First-principles data

ClHf₂Pd₂Te₇ in C2/m, no. 12, near configuration | optB88-vdW (remark: doubtful: it includes the strain energy of another functional's geometry) | energy of the pair relative to the two isolated defects -0.114 eV
Pt₂S₂Se₄Sn in C2/m, no. 12, As(Se) (next to 3 Pt), 1 out of 12 | r²SCAN+rVV10 | a 12.54 Å | b-axis lattice constant 3.740 Å | lattice parameter c 8.334 Å | average distance from the dopant site to its 3 nearest neighbors 2.490 Å | ΔV/V (per-atom volumes) -3.229 %
Nb₃Ti₄ in P2₁/m, no. 11, neutral V(Nb) (site 1 of 3), supercell of 28 atoms, under niobium-rich conditions | vdW-DF3-opt1 (remark: doubtful: it includes the strain energy of another functional's geometry) | defect formation energy 2.36 eV
L10 MnNi | BEEF-vdW | mean density of states in a window of roughly ±0.4 eV centred on E_F 0.733 states/eV per atom | spin polarization near the Fermi level -53.00 % | largest local magnetic moment (spin contribution) 3.470 μ_B | MAE (positive for easy axis) 0.000 meV/atom | MAE density (easy axis if positive) 0.004 MJ/m³ | orbital contribution to the magnetic moment of the most magnetic element 0.011 μ_B
Cd₃S₅Se₃Zn₅ in Cm, no. 8, P(Se) (next to 2 Cd and 2 Zn), 1 out of 6 | r²SCAN+D3(BJ)-ATM | substitutional energy 2.08 eV
TbGa2 in P6/mmm | HISS | total magnetic moment per atom 2.08 Bohr magnetons per atom
CoLaP₂Pd, (110)-oriented slab, thickness ≈ 8 Å, indexed as {100} in the underlying tetragonal cell, Fe substituted for the outermost Co | r2SCAN (remark: doubtful) | workfunction 3.87 eV
Cu₄O₄S₃SeY₄ in I4mm, no. 107 | MACE-MPA-0+D3(BJ) (machine-learned potential) | B_0 80 GPa